DFT results

With HSE06 on r2SCAN geometries, we obtain for an O atom (bonded to 1 Ga and 3 Zn; 3.92 Å from the defect) at interstitial H (charge -1; as a hydroxyl; nearest metals Zn at 2.3 Å, In at 2.6 Å, Ga at 2.7 Å, In at 2.8 Å and Ga at 2.8 Å) in amorphous In-Ga-Zn oxide (In:Ga:Zn = 1:1:4) (remark: such values missed their lab check; a learned potential made the glass; it may ionize in a larger cell; metals trap two of the electrons, and in HSE06 such forms are almost never as stable as charge +1; the sign means little, as η is near 1) a C_Q (e²qQ/h) of ¹⁷O of -3.48 MHz. Calculations on the gas-phase dissociation Si(NH2)(OMe)3 → Si(OMe)3 + NH2 with B2GP-PLYP-D3(BJ)//ωB97X-D3(BJ) (remark: not checked against measurements) yield a ΔE_diss(0 K) of 4.87 eV. Calculations on interstitial H (charge -1; 5.4 Å into the Al0.25Ga0.75N from the interface at the N face (000-1) of GaN; nearest its centre are H at 0.0 Å, Ga at 1.8 Å and Ga at 1.8 Å) in a stack of epitaxial Al₀.₂₅Ga₀.₇₅N constrained to the in-plane lattice of its GaN(0001) substrate with PBEsol on HSE06 geometries (remark: atoms' shifts narrowly missed their lab check; one small model of the interface; the alloy is an ordered stand-in) yield a defect-induced initial-state Ga 2p binding-energy shift averaged over 3 atoms 1.8 Å from the defect center of -0.65 eV, an initial-state ΔBE(N 1s) due to the defect (avg. of 3 atoms, lower ΔBE of 2 site types 2.4 Å from defect center) of -0.78 eV, an initial-state contribution to the defect-induced N 1s binding-energy shift ΔEB, averaged over 3 atoms 2.4 Å from the defect center (algebraically higher of 2 distinct shifts at that distance) of -0.52 eV, a defect-induced initial-state Ga 2p binding-energy shift averaged over 3 atoms 2.6 Å from the defect center of -0.31 eV, a defect-induced initial-state Ga 2p binding-energy shift averaged over 3 atoms 3.7 Å from the defect center of -0.39 eV and an initial-state shift in the 2p binding energy of one aluminum atom caused by the defect centered 3.8 Å away of -0.47 eV. With B3LYP-D4/C-PCM, we obtain for the aqueous cleavage of the Si-C bond of SiF-CH2 at a corner of the cage Si4(CH2)6, whose other corners bear H (a cluster model of SiC) by OH⁻ (3 further explicit waters, etchant at 1 mol/L, associative path) (remark: this method missed its lab check) a Gibbs free energy increase at 25 °C between the two points that define the ωB97M-V barrier of 133.8 kJ mol⁻¹. With r2SCAN+rVV10, we obtain for (cyclopentadienyl)tris(dimethylamido)hafnium adsorbed on a full inhibitor layer of trichloro(propyl)silane (bound by Si(nPr)Cl3 → SiC3H7Cl* + 2 Cl*; 1.3 per nm²) on pristine Ru(0001) (1.57 nm² cell) (remark: not checked against measurements) a molecular ΔE_ads (negative for binding) of -2.67 eV. With DFT-r2SCAN, we obtain for an O atom (bonded to 3 In and 1 Ga; 2.74 Å from the defect) at an O vacancy holding two H (charge 0; as two H on metals; the missing O was bonded to 3 In and 1 Zn; nearest metals In at 2.1 Å, Zn at 2.3 Å, In at 2.5 Å, In at 2.6 Å and Zn at 3.4 Å) in amorphous 1:1:2 indium-gallium-zinc oxide (remark: not checked against measurements; a learned potential made the glass; includes a lasting rearrangement of the glass; with the core hole its sign may differ) a ΔEB(O 1s, initial state) with respect to the pristine-film O average of 0.40 eV and a defect-induced initial-state shift in the O 1s binding energy of the same atom of -0.31 eV. Calculations on gas-phase negative ion formation via e⁻ + RhO(OH)₂ → Rh(OH)₂ + O⁻ with PBE0-D3(BJ)//ωB97X-D3(BJ) (remark: not checked against measurements) yield an Eth (thermochemical, 0 K) of 2.40 eV. Calculations on the gas-phase reaction SnH3(hmds) → SnH3 + hmds (hmds: bis(trimethylsilyl)amido) with ωB97M(2)//PBE0-D3(BJ) (remark: not checked against measurements) yield a bond dissociation enthalpy at 298 K of 344.2 kJ mol⁻¹.